First-principles data

LAK + defect scattering theory run on titanium disilicide (Fddd), Cl(i) defect, a < b < c (remark: not checked against measurements; a host atom left its site as it relaxed) finished: residual resistivity in the dilute limit (averaged over directions) = 30.9 μΩ cm per at.%